First-principles data

Si40O40N18C10H14 model of amorphous SiOCN with 11 at.% hydrogen, reaction Si-O + HBr → Si-Br + H-O of one molecule with one Si-O bond, reactant complex at a single typical site: bond length 1.64 Å, Si under attack with 2 O and 2 C neighbors, departing O with 2 Si neighbors and a bond angle of 120°; r²SCAN+rVV10 (remark: the glass is a bond-switching model); Si···O separation of the attacked centre and the leaving atom: 1.64 Å; r(Si_attacked–Br_molecule): 3.63 Å; distance d(Br–H) between the molecule's Br and the H being transferred: 1.42 Å; O(leaving)–H(transferred) distance: 2.41 Å